Calculated properties

Formula, Symmetry, Theory, E_nonpolar − E_polar [meV/atom], Ferroelectric switching barrier [meV/atom]
La3GaO6, Cmc21, "r2SCAN+rVV10, an upper bound", 35.5, 231.0